First-principles data

MoAs (I41md), (110) surface, 7.1 Å film by DFT-PBEsol -> DOS near E_F (about ±0.2 eV) 0.971 states/eV per atom
Fe3Al, (110) film, ~8 Å thick by DFT (r2SCAN) -> DOS near E_F (about ±0.2 eV) 0.777 states/eV per atom, spin polarization around the Fermi energy -53.79 %, largest on-site spin moment 2.834 Bohr magnetons
NbCo3 (P63/mmc), (10-10) surface, 9.0 Å film by DFT (LDA) -> DOS near E_F (about ±0.2 eV) 1.552 states/eV per atom
NbSb2 (C2/m), (110) surface, 6.7 Å film by DFT-PBEsol -> DOS near E_F (about ±0.2 eV) 0.561 states/eV per atom